compound	space group	case	method	remark	formation energy per atom [eV per atom]	experiment
La4NiO8	Cmmm	-	r2SCAN+rVV10	-	-3.1	-
monoclinic LuBiO₄	P2/c, #13	-	SevenNet-l3i5 (machine-learned potential)	doubtful	-2.0	-
triclinic Ti₂SSe₃	P1̄, #2	-	PET-MAD-S 1.6 (machine-learned potential)	doubtful: it includes the strain energy of another functional's geometry	-1.4	-
monoclinic Ti₂ZrSiGe₅	C2, #5	-	HSE	-	-0.5	-
monoclinic Y₂PdGe	P2₁/m, #11	-	GGA-PBEsol	-	-0.9	-
triclinic RuCo₃NiAg₃	P1, #1	P1 order with 40% unlike pairs	GGA-PBEsol	-	0.3	-
CuMoO4	C2/c	-	rVV10	-	-1.6	CuMoO4 (P-1): formation enthalpy = -226.6 kcal/mol
Ti2H3Br3	Amm2	-	rev-vdW-DF2	-	-0.7	-
NpCo2Si2	I4/mmm	-	r²SCAN	not the ground state	-0.6	-
hexagonal Sn₂GeSi	P6̄m2, #187	-	PET-OMAD-S (machine-learned potential)	-	0.1	-
tetragonal SrO₃	P4̄2₁m, #113	-	MACE-MPA-0 (machine-learned potential)	-	-1.5	-
BaNiO2	P3121	-	r²SCAN	-	-2.0	-
trigonal Pb₂SeTe	P3m1, #156	-	HSE	-	-0.4	-
CoPtNi2Si5	P3m1	-	vdW-DF-cx	doubtful: it includes the strain energy of another functional's geometry	-0.4	-
orthorhombic TaV₃Pt₄	Pmm2, #25	-	GGA-PBEsol	-	-0.4	-
trigonal PtCo₄Ni₃	P3m1, #156	-	r2SCAN+rVV10	-	0.0	-
Pb4Hf3O10	I4/mmm	-	LAK	doubtful: it includes the strain energy of another functional's geometry	-2.7	-
monoclinic AuSn₂Sb₃	Cm, #8	-	GGA-PBEsol	-	0.0	-
monoclinic Bi₂STe₂	P2/m, #10	-	BEEF-vdW	-	-0.3	-
Mo4Co2NiRu	Pmm2	-	SevenNet-0 (machine-learned potential)	-	0.0	-
trigonal ZrNb₂Si₂C₅	P3m1, #156	P3m1 order with 30% unlike pairs	PET-OMat-S (machine-learned potential)	-	0.0	-
SrRuCoO6	P-31m	-	r²SCAN	doubtful: it includes the strain energy of another functional's geometry	-1.5	-
monoclinic NaCuMnSe₂	Cm, #8	-	r²SCAN	-	-0.9	-
monoclinic PdWS₂Se₂	C2/m, #12	-	r²SCAN	doubtful: it includes the strain energy of another functional's geometry	-0.3	-